DFT results

HSE06 run on N on O's site in amorphous InGaZnO4 of low density (5.24 g/cm³), mean over 6 sites with 2 Ga + 1 Zn around the replaced O (remark: a learned potential made the glass; not checked against measurements, and a related check on crystals missed; the RPA puts such levels lower in energy) finished: Ec − ε(+/-) = 0.96 eV